Simulation summary

formula	space group	system	functional	G-modulus [GPa]	Young's modulus [GPa]	measured
Mn₆Fe₇	I4/mmm	-	r2SCAN meta-GGA	58	149	-
V₃Mn₄Al	Pmmm	non-spin-polarized	r2SCAN meta-GGA	118	304	-
Sr₂CuNiN₂	Pmmm	-	r2SCAN meta-GGA	47	122	-
LiMoO(PO₄)	P1̄	-	r²SCAN+U	50	126	-
Ti₅N₂	C2/c	-	r2SCAN meta-GGA	97	247	-
MnN	F-43m	-	r2SCAN meta-GGA	38	107	-
Heusler Co₂VGa	-	-	r2SCAN meta-GGA	108	277	-
RbDy₂Ag₃Te₅	Cmcm	-	r²SCAN+rVV10	20	50	-
RbSc₅Te₈	C2/m	-	r2SCAN meta-GGA	19	48	-
La₅Sn₃	P6₃/mcm	-	r2SCAN meta-GGA	26	67	-
α-cesium fluorosulfite	-	-	r2SCAN meta-GGA	6	16	-
Ca2ZnN	Cmcm	-	DFT (PBEsol)	17	45	-
CrB-type BaPb	-	-	DFT-LDA	14	37	-
HfVTc	Imma	-	r2SCAN meta-GGA	72	192	-
alpha-iron(III) oxide	R3̄c	-	r²SCAN+U	92.8	243	shear modulus 91 GPa (hematite, 298 K, isotropic average), Young's modulus 200 GPa (hematite, approximate)
B2 TiZn	-	-	r2SCAN meta-GGA	60	155	-
Hf₂Ni₃Ga₅	Cmc2₁	-	r2SCAN meta-GGA	64	168	-
B2 CoGa	-	-	r2SCAN meta-GGA	93	239	-
Fe₆Si₂B	P6̄2m	-	r2SCAN meta-GGA	105	270	-
ZnNi2O4	I41/a	-	r2SCAN meta-GGA	69	185	-
Pr₂Mn₃CoGe₄	P4̄m2	-	r2SCAN meta-GGA	56	140	-
SrBr₂ (strontium bromide)	Pnma	-	r2SCAN meta-GGA	10	26	-
Mg₃MnO₄	I4/mmm	-	r²SCAN+U	111	271	-
Fe2Ir	Cmcm	-	r2SCAN meta-GGA	104	269	-
TiTaSi	Fddd	-	r2SCAN meta-GGA	126.1	310	-
CaBO₂(OH)	P2₁/c	-	r2SCAN meta-GGA	35	92	-
Sr₃Ni₂H₉	I4/mmm	-	r2SCAN meta-GGA	44	108	-
TaMn3	Fm-3m	-	r2SCAN meta-GGA	66	165	-
K₅AgI₄	I4/mmm	-	r2SCAN meta-GGA	6	16	-
Ca₃P₄	Fdd2	-	r²SCAN+rVV10	37	90	-
Ti5CuSb3	P63/mcm	-	r2SCAN meta-GGA	76	191	-
Li₄Sr₃Ge₂N₆	C2/m	-	r2SCAN meta-GGA	59	146	-